DFT results

* ordered Ga0.25Al0.75P in P-43m, strontium incorporated on the aluminum sublattice, chemically ordered alloy: DD-RSH-CAM distance from the Sr atom to its nearest neighbour, P (charge +1) 2.82 Å, displacement of the Sr atom from the lattice site (charge +1) 0.50 Å, distance from the Sr atom to its nearest neighbour, P (charge 0) 2.78 Å, displacement of the Sr atom from the lattice site (charge 0) 0.41 Å, distance from the Sr atom to its nearest neighbour, P (charge -1) 2.77 Å, displacement of the Sr atom from the lattice site (charge -1) 0.08 Å